orthorhombic ordered Hf$_{0.25}$Zr$_{0.5}$Ti$_{0.25}$O$_2$ [Amm2] by GGA-PBEsol => crystallographic density D$_x$ 6.939 g/cm3, mean nearest-neighbor separation 2.005 Å, a-axis lattice constant 3.530 Å, cell length b 7.049 Å, length of lattice vector c 10.32 Å, average distance from Zr to its 4 nearest neighbors 2.041 Å